First-principles data

Q: What does HSE06 give for substitutional Re on the Ni site (Re_Ni) in rhombohedral Ni3C (1 out of 24)?
A: The density of states N(E) averaged over approximately EF ± 0.4 eV is 0.324 states/eV per atom.

Task: estimate the r2SCAN result for the Zr-Pt-Sn compound Zr2Pt9Sn [P4/mmm, no. 123].
Answer: density of states N(E) averaged over approximately EF ± 0.4 eV 0.235 states/eV per atom

Q: What does r2SCAN give for the Co-Fe compound CoFe [P4mm, no. 99]?
A: The density of states N(E) averaged over approximately EF ± 0.4 eV is 0.461 states/eV per atom, the spin polarization around the Fermi energy is -44.23 % and the max. atomic spin moment ms is 2.968 μ_B.
Experiment gives Fe0.5Co0.5 (B2, Pm-3m) an ordered moment of 3 μB (for Fe, ordered alloy, approximate value, polarised neutron diffraction).

Q: What does HSE06 give for a neutral Mg-on-Y antisite in Mg3Y3AgCuZn [P-6] (27-atom cell)?
A: The density of states N(E) averaged over approximately EF ± 0.4 eV is 0.632 states/eV per atom.